{"compound": "GaAl3BAs5", "space_group": "R3m", "system": "R3m order with 21% unlike pairs", "method": "HSE06 hybrid DFT", "energy relative to the R3m ordering with 14% unlike pairs [meV atom⁻¹]": 4.764}